First-principles data

With optB88-vdW, we obtain for Bi<sub>2</sub>BaO<sub>4</sub> in #166 a lowest zone-center optical phonon frequency (negative if imaginary) of 32.10 cm-1.

Calculations on TaLaBa<sub>2</sub>O<sub>6</sub> in #12 (under 2.5 GPa) with DFT (r2SCAN) yield a lowest zone-center optical phonon frequency (negative if imaginary) of 67.12 cm-1.

With WC, we obtain for CuGa3P2Se2 in P-4m2 a lowest zone-center optical phonon frequency (negative if imaginary) of 53.03 cm-1.

Calculations on InGa3As2Sb2 in Amm2 (at 6 GPa) with PET-OMAD-S (machine-learned potential) yield a lowest zone-center optical phonon frequency (negative if imaginary) of 20.45 cm-1.

Calculations on W2V3 in Fmmm (on the lattice of Ta2V3) with MACE-MPA-0 (machine-learned potential) yield a lowest zone-center optical phonon frequency (negative if imaginary) of 91.48 cm-1.

With DFT-PBEsol, we obtain for Zr<sub>2</sub>LaKO<sub>6</sub> in #123 a lowest zone-center optical phonon frequency (negative if imaginary) of -77.63 cm-1.

With rVV10, we obtain for LaCa<sub>2</sub>C<sub>2</sub> in #166 (keeping the Ca<sub>2</sub>LaN<sub>2</sub> lattice) a lowest zone-center optical phonon frequency (negative if imaginary) of 26.66 cm-1.

Calculations on NbSnBa<sub>2</sub>O<sub>6</sub> in #225 with DFT-PBEsol yield a lowest zone-center optical phonon frequency (negative if imaginary) of -119.3 cm-1.

Calculations on GeSi<sub>10</sub>C in #156 with GFN1-xTB (tight binding) yield a lowest zone-center optical phonon frequency (negative if imaginary) of 19.13 cm-1.

Calculations on CsPH2 in Imm2 with DFT-PBEsol yield a lowest zone-center optical phonon frequency (negative if imaginary) of 77.91 cm-1, an ε<sub>∞</sub> (isotropic average) of 3.286 and a mean long-wavelength refractive index of 1.813.

Calculations on cubic perovskite MoBaO<sub>3</sub> (under biaxial strain of +3.6% in the (001) plane, other dimensions fixed) with PET-MAD-S 1.6 (machine-learned potential) yield a lowest zone-center optical phonon frequency (negative if imaginary) of 120.7 cm-1.

Calculations on HgLuOS in #67 with hybrid DFT (HSE06) yield a lowest zone-center optical phonon frequency (negative if imaginary) of -248.7 cm-1.